DFT results

BaMoV2O8 (P-3m1); DFT-PBEsol (remark: doubtful: two programs disagree under PBEsol); reflectivity R(λ = 589 nm): 6.547 %; optical extinction coefficient at a wavelength of 589 nm: 0.260; optical extinction coefficient at a wavelength of 193 nm: 0.755
MgCd2Zn2O5 (I-4m2), +0.8% biaxial strain in the (001) plane; DFT-HSE06; reflectivity R(λ = 589 nm): 16.15 %; n(589 nm): 2.332; optical extinction coefficient at a wavelength of 589 nm: 0.149; n(193 nm): 1.893; optical extinction coefficient at a wavelength of 193 nm: 0.409